Q: What does rev-vdW-DF2 give for the band of the bend of OH bonded to Ga and Hf (mixed with the Hf-O stretch of O bonded to Ga and Hf; Hf-O stretch of OH bonded to Hf; one mode per cell) at the reacting site after the step Hf-O-H* + GaMe3 → Hf-O-GaMe2* + CH4 (earlier: HfCl4 binds at O-H and loses Cl as HCl, then H2O replaces the grafted group's Cl with OH, releasing HCl (three times)) on Q³ α-cristobalite SiO2(101) surface (4.9 SiOH nm⁻²) (slab model with a cell area of 1.6 nm²) (remark: such values missed their lab check in r2SCAN+rVV10; the product may have lower forms)?
A: The vibrational frequency in the harmonic approximation is 629 1/cm.